Q: What does transition-state theory on r²SCAN+rVV10 give for the reaction C8H17S* + H2O → OctSH + OH* at a full inhibitor layer of 1-octanethiol (bound by OctSH + OH* → C8H17S* + H2O; 4.2 per nm²) on amorphous HfO₂ film surface with an areal OH density of 6.7/nm² (10 Pa gas pressure, 1.19 nm² cell) (remark: this method missed its lab check on layers' densities and losses; one patch of a glass that a learned potential made; the loss may only thin the layer)?
A: The log10 of the site-normalised net rate (s⁻¹) at 150 °C, parallel reactions not considered is 1.2, the log10 of the site-normalised net rate (s⁻¹) at 250 °C, parallel reactions not considered is 3.6, the log10 of the site-normalised net rate (s⁻¹) at 350 °C, parallel reactions not considered is 3.2 and the log10 of the site-normalised net rate (s⁻¹) at 450 °C, parallel reactions not considered is 2.9.

Task: estimate the transition-state theory on rev-vdW-DF2//r²SCAN+rVV10 result for the reaction Ru(EtCp)2 → Ru(EtCp)* + EtCp* (Ru(EtCp)2 = bis(ethylcyclopentadienyl)ruthenium) at a full inhibitor layer of butanoic acid (bound by nPrCOOH → C4H7O2* + ½ H2; 6.1 per nm²), less one molecule per cell, on bare Cu(111) (1.48 nm² cell, gas at 10 Pa) (remark: not checked against measurements; a surface atom is drawn up, over an unknown barrier; from a constrained structure, not a true saddle; the final products' energy is unknown; the inhibitors move aside, over an unknown barrier; with estimated vibrations).
Answer: log10 of the site-normalised net rate (s⁻¹) at 150 °C, parallel reactions not considered -49.6, log10 of the site-normalised net rate (s⁻¹) at 250 °C, parallel reactions not considered -40.3 and log10 of the site-normalised net rate (s⁻¹) at 350 °C, parallel reactions not considered -33.9

Task: estimate the transition-state theory on rev-vdW-DF2//r²SCAN+rVV10 result for the reaction MoOCl4 → MoCl4* + O* on Ru (0001), bare (10 Pa gas pressure, 1.01 nm² cell) (remark: this method missed its lab check on sticking probabilities; a higher saddle may lie on the way; a lower path may exist; a lower, reacted state exists; with estimated vibrations).
Answer: log10 of the site-normalised net rate (s⁻¹) at 150 °C, parallel reactions not considered 4.2, log10 of the site-normalised net rate (s⁻¹) at 250 °C, parallel reactions not considered 4.2, log10 of the site-normalised net rate (s⁻¹) at 350 °C, parallel reactions not considered 4.1 and log10 of the site-normalised net rate (s⁻¹) at 450 °C, parallel reactions not considered 4.1

Q: What does transition-state theory on rev-vdW-DF2//r²SCAN+rVV10 give for the reaction MoCl5 → MoCl4* + Cl* at a full inhibitor layer of 1,3-diisopropylimidazol-2-ylidene (bound by IiPr → C9H15N2* + ½ H2; 1.7 per nm²) on bare TiN(100) (1.78 nm² cell, gas at 10 Pa) (remark: not checked against measurements; its electronic state is in doubt; no saddle was found; the product can fall back, so it assumes a further step that takes 1 s; the products lie above the transition state; with estimated vibrations)?
A: The log10 of the site-normalised net rate (s⁻¹) at 250 °C, parallel reactions not considered is -7.1, the log10 of the site-normalised net rate (s⁻¹) at 400 °C, parallel reactions not considered is -5.5 and the log10 of the site-normalised net rate (s⁻¹) at 550 °C, parallel reactions not considered is -4.5.

Task: estimate the transition-state theory on r²SCAN+rVV10 result for the reaction Mo(cht)(CO)2* + H2 → Mo(cht)(CO)2(H2) (which leaves the surface) on AlN(0001), with NH2 on three in four of the top Al atoms and NH3 on the rest, carrying the product of Mo(cht)(CO)3 → Mo(cht)(CO)2* + CO (10 Pa gas pressure, 1.00 nm² cell) (remark: not checked against measurements; a higher saddle may lie on the way; an unconfirmed saddle; the polar slab has an unscreened field).
Answer: log10 of the site-normalised net rate (s⁻¹) at 150 °C, parallel reactions not considered -3.6, log10 of the site-normalised net rate (s⁻¹) at 250 °C, parallel reactions not considered -2.1, log10 of the site-normalised net rate (s⁻¹) at 350 °C, parallel reactions not considered -1.1 and log10 of the site-normalised net rate (s⁻¹) at 450 °C, parallel reactions not considered -0.3

Task: estimate the transition-state theory on rev-vdW-DF2//r²SCAN+rVV10 result for the reaction N-H* + Hf(NMe2)4 → N-Hf(NMe2)3* + HNMe2 (Hf(NMe2)4 = tetrakis(dimethylamido)hafnium) at a full inhibitor layer of benzoic acid (bound by PhCOOH + NH2* → C7H5O2* + NH3; 4.3 per nm²), less one molecule per cell, on amorphous Si₃N₄, surface groups: 4.3 NH₂/nm² + 4.3 NH/nm² (10 Pa gas pressure, 1.16 nm² cell) (remark: not checked against measurements; a higher saddle may lie on the way; its edge-sharing tetrahedra may be unusually reactive; one patch of a glass that a learned potential made; the slab has a lower form; with estimated vibrations).
Answer: log10 of the site-normalised net rate (s⁻¹) at 150 °C, parallel reactions not considered -47.2, log10 of the site-normalised net rate (s⁻¹) at 250 °C, parallel reactions not considered -39.5 and log10 of the site-normalised net rate (s⁻¹) at 350 °C, parallel reactions not considered -34.2

Task: estimate the transition-state theory on optB88-vdW//r²SCAN+rVV10 result for the reaction C6H17N2Si* → CH2* + C5H15N2Si* at a full inhibitor layer of bis(dimethylamino)dimethylsilane (bound by SiMe2(NMe2)2 → SiC6H17N2* + ½ H2; 2.0 per nm²) on Mo (110), bare (1.54 nm² surface unit cell) (remark: r2SCAN+rVV10 missed its lab check on layers' densities and losses; faster ways of decomposing weren't searched; the product can fall back, so it assumes a further step that takes 1 s; the products may lie far above their lowest places; with estimated vibrations).
Answer: log10 of the site-normalised net rate (s⁻¹) at 150 °C, parallel reactions not considered 2.4, log10 of the site-normalised net rate (s⁻¹) at 250 °C, parallel reactions not considered 1.8, log10 of the site-normalised net rate (s⁻¹) at 350 °C, parallel reactions not considered 1.4 and log10 of the site-normalised net rate (s⁻¹) at 450 °C, parallel reactions not considered 1.1

Task: estimate the transition-state theory on r²SCAN+rVV10 result for the reaction HfCp2Cl2 → Hf(C5H5)2Cl* + Cl* (HfCp2Cl2 = dichlorobis(cyclopentadienyl)hafnium) at a full inhibitor layer of aniline (bound by aniline → C6H6N* + ½ H2; 2.7 per nm²) on W (110), bare (10 Pa gas pressure, 1.48 nm² cell) (remark: not checked against measurements; from a constrained structure, not a true saddle; the product can fall back, so it assumes a further step that takes 1 s; the top may be a constrained point on the way into the layer; with estimated vibrations).
Answer: log10 of the site-normalised net rate (s⁻¹) at 150 °C, parallel reactions not considered -3.3, log10 of the site-normalised net rate (s⁻¹) at 250 °C, parallel reactions not considered -5.5 and log10 of the site-normalised net rate (s⁻¹) at 350 °C, parallel reactions not considered -7.0

Q: What does transition-state theory on HSE06-D3(BJ)//r²SCAN+rVV10 give for the reaction Ru(tmm)(CO)3 → Ru(tmm)(CO)2* + CO (Ru(tmm)(CO)3 = tricarbonyl(trimethylenemethane)ruthenium) on H-terminated Si(110) (one H per top-layer Si atom) (10 Pa gas pressure, 1.25 nm² cell) (remark: r2SCAN+rVV10 missed its lab check on sticking probabilities)?
A: The log10 of the site-normalised net rate (s⁻¹) at 150 °C, parallel reactions not considered is -16.4, the log10 of the site-normalised net rate (s⁻¹) at 250 °C, parallel reactions not considered is -13.2, the log10 of the site-normalised net rate (s⁻¹) at 350 °C, parallel reactions not considered is -11.0 and the log10 of the site-normalised net rate (s⁻¹) at 450 °C, parallel reactions not considered is -9.4.

Task: estimate the transition-state theory on rev-vdW-DF2//r²SCAN+rVV10 result for the reaction O-[C6H12BO2]* + MoO2Cl2 → O-MoO2Cl* + [C6H12BO2]Cl at a full inhibitor layer of pinacolborane (bound by HBpin + H* → BC6H12O2* + H2; 2.7 per nm²) on amorphous Al₂O₃ film surface with an areal OH density of 7.2/nm² (10 Pa gas pressure, 1.11 nm² cell) (remark: not checked against measurements; an unconfirmed saddle; one patch of a glass that a learned potential made; the slab has a lower form; with estimated vibrations).
Answer: log10 of the site-normalised net rate (s⁻¹) at 250 °C, parallel reactions not considered -5.9, log10 of the site-normalised net rate (s⁻¹) at 400 °C, parallel reactions not considered -4.8 and log10 of the site-normalised net rate (s⁻¹) at 550 °C, parallel reactions not considered -4.1

Task: estimate the transition-state theory on optB88-vdW//r²SCAN+rVV10 result for the reaction Ru(PhEt)(Et-chd·H)* + H2 → RuH(PhEt)* + Et-chd·H2 on hydroxylated monoclinic ZrO2(-111), with 4.5 bridging OH per nm², carrying the product of O-H* + Ru(PhEt)(Et-chd) → O-Ru(PhEt)(Et-chd·H)* (10 Pa gas pressure, 1.33 nm² cell) (remark: not checked against measurements; a lower path may exist; its electronic state is in doubt; the saddle may be that of another motion; with estimated vibrations).
Answer: log10 of the site-normalised net rate (s⁻¹) at 150 °C, parallel reactions not considered -9.8, log10 of the site-normalised net rate (s⁻¹) at 250 °C, parallel reactions not considered -7.0, log10 of the site-normalised net rate (s⁻¹) at 350 °C, parallel reactions not considered -5.1 and log10 of the site-normalised net rate (s⁻¹) at 450 °C, parallel reactions not considered -3.6

Q: What does transition-state theory on ωB97M-V//r²SCAN+rVV10 give for the reaction O-[C3H9Si]* + Si(NCO)4 → O-Si(NCO)3* + [C3H9Si]NCO at a full inhibitor layer of (dimethylamino)trimethylsilane (bound by SiMe3(NMe2) + H* → SiC3H9* + C2H7N; 0.7 per nm²) on methylated amorphous SiO₂ as a model for SiOCH, with 2.8 Si–CH₃ nm⁻² and 1.4 OH nm⁻² (10 Pa gas pressure, 1.45 nm² cell) (remark: not checked against measurements; one patch of a glass that a learned potential made; the slab may have a lower form; with estimated vibrations)?
A: The log10 of the site-normalised net rate (s⁻¹) at 150 °C, parallel reactions not considered is -20.7, the log10 of the site-normalised net rate (s⁻¹) at 250 °C, parallel reactions not considered is -17.3 and the log10 of the site-normalised net rate (s⁻¹) at 350 °C, parallel reactions not considered is -14.9.

Task: estimate the transition-state theory on optB88-vdW//r²SCAN+rVV10 result for the reaction Ru(tmm)(CO)3 → RuC7H6O3* (in which the surface's O-H bond parts; Ru(tmm)(CO)3 = tricarbonyl(trimethylenemethane)ruthenium) at a full inhibitor layer of butanethiol (bound by BuSH + OH* → C4H9S* + H2O; 5.8 per nm²) on hydroxylated hexagonal La2O3(0001), with 10.0 OH per nm² (1.20 nm² cell, gas at 10 Pa) (remark: not checked against measurements; from a constrained structure, not a true saddle; the final products' energy is unknown; the slab has a lower form; the surface has many forms, and lower ones may exist; with estimated vibrations).
Answer: log10 of the site-normalised net rate (s⁻¹) at 150 °C, parallel reactions not considered -67.7, log10 of the site-normalised net rate (s⁻¹) at 250 °C, parallel reactions not considered -55.0 and log10 of the site-normalised net rate (s⁻¹) at 350 °C, parallel reactions not considered -46.4

Task: estimate the transition-state theory on r²SCAN+rVV10 result for the reaction [C2H6N]* + HfCl4 → Cl* + [C2H6N]HfCl3 at a full inhibitor layer of bis(dimethylamino)dimethylsilane (bound by SiMe2(NMe2)2 → SiC4H12N* + C2H6N*; 1.3 per nm²) on bare TaN(100), cubic phase, distorted (10 Pa gas pressure, 1.54 nm² cell) (remark: not checked against measurements; from a constrained structure, not a true saddle; in the adsorbed product the ligand only bridges to the surface; its electronic state is in doubt; the ideal slab's distortion is peculiar to this cell; the true top may be higher; with estimated vibrations).
Answer: log10 of the site-normalised net rate (s⁻¹) at 150 °C, parallel reactions not considered -4.6, log10 of the site-normalised net rate (s⁻¹) at 250 °C, parallel reactions not considered -1.2 and log10 of the site-normalised net rate (s⁻¹) at 350 °C, parallel reactions not considered 0.7

Q: What does transition-state theory on rev-vdW-DF2//r²SCAN+rVV10 give for the reaction C4H12NSi* + H2 → C4H13NSi + H* at a full inhibitor layer of bis(dimethylamino)dimethylsilane (bound by SiMe2(NMe2)2 + H* → SiC4H12N* + C2H7N; 2.0 per nm²) on amorphous MoO3 with 4.1 OH per nm² (a model of molybdenum's native oxide) (1.46 nm² cell, gas at 10 Pa) (remark: r2SCAN+rVV10 missed its lab check on layers' densities and losses; from a constrained structure, not a true saddle; one patch of a glass that a learned potential made; with estimated vibrations)?
A: The log10 of the site-normalised net rate (s⁻¹) at 150 °C, parallel reactions not considered is -16.3, the log10 of the site-normalised net rate (s⁻¹) at 250 °C, parallel reactions not considered is -12.4, the log10 of the site-normalised net rate (s⁻¹) at 350 °C, parallel reactions not considered is -9.8 and the log10 of the site-normalised net rate (s⁻¹) at 450 °C, parallel reactions not considered is -7.9.

Task: estimate the transition-state theory on HSE06-D3(BJ)//r²SCAN+rVV10 result for the reaction Ge-H* + MoO2Cl2 → Ge-Cl* + MoHO2Cl on Si₀.₅Ge₀.₅(100)-(2×1) slab with one H adsorbed on each atom of the surface dimers (10 Pa gas pressure, 1.22 nm² cell) (remark: r2SCAN+rVV10 missed its lab check on sticking probabilities; one random arrangement of the alloy).
Answer: log10 of the site-normalised net rate (s⁻¹) at 150 °C, parallel reactions not considered -3.4, log10 of the site-normalised net rate (s⁻¹) at 250 °C, parallel reactions not considered -2.8, log10 of the site-normalised net rate (s⁻¹) at 350 °C, parallel reactions not considered -2.4 and log10 of the site-normalised net rate (s⁻¹) at 450 °C, parallel reactions not considered -2.1